DFT results

a-InGaZnO$_4$ cooled at a rate of 270 × 10¹² K/s, Ga atom (bonded to 4 O; 3.45 Å from the defect) at an O vacancy (charge +2; the missing O was bonded to 2 In and 1 Ga; nearest metals Ga at 2.1 Å, In at 2.4 Å, In at 2.8 Å, Ga at 3.5 Å and In at 3.8 Å) by r2SCAN (remark: such values missed their lab check; a learned potential made the glass; includes a lasting rearrangement of the glass) => C_Q (e²qQ/h) of ⁷¹Ga 19.9 MHz, EFG asymmetry parameter η 0.04
methylated amorphous SiO2 (a model of SiOCH), with 2.8 Si-CH3 and 1.4 OH per nm², reaction butanal → C4H8O(CH3)* (in which the surface's Si-C bond parts, with what it took from the surface in brackets), 1.45 nm² cell, gas at 10 Pa by transition-state theory on optB88-vdW//r2SCAN+rVV10 (remark: r2SCAN+rVV10 missed its lab check on sticking probabilities; one patch of a glass that a learned potential made; the slab may have a lower form; with estimated vibrations) => log10 k$_{fwd}$ (k$_{fwd}$ in s⁻¹, adsorbed reactant) at 250 °C -15.2
Si, substitutional Er impurity ($\mathrm{Er_{Si}}$), defect charge -1, Er in a relaxed off-site position, scattering by free carriers excluded, 1e20 defects per cm³, at 300 K within the RTA by PBEsol (partly with r2SCAN force constants) + T-matrix and Boltzmann transport (remark: the same calculation in r2SCAN missed its lab check on dopants that give free carriers; from a small supercell, whose images affect the defect strongly; rough, as it relaxed to another structure than r2SCAN's; that move may be an artifact of one k-point; rough, as its distortion may be an artifact of one k-point) => phonon frequency at 50% cumulative lattice thermal conductivity 2.3 THz, phonon mean free path at 50% cumulative thermal conductivity 44 nm
hexagonal Ru (P6$_3$/mmc), tensile loading in the [10-11] direction, uniaxial stress state by r2SCAN => spacing of the Ru-Ru neighbours stretched most by the load at 0% strain in tension 2.641 Å, spacing of the Ru-Ru neighbours stretched most by the load at 1% strain in tension 2.665 Å, spacing of the Ru-Ru neighbours stretched most by the load at 2.5% strain in tension 2.702 Å, spacing of the Ru-Ru neighbours stretched most by the load at 5% strain in tension 2.773 Å, spacing of the Ru-Ru neighbours stretched most by the load at 7.5% strain in tension 2.859 Å, spacing of the Ru-Ru neighbours stretched most by the load at 8.8% strain in tension 2.920 Å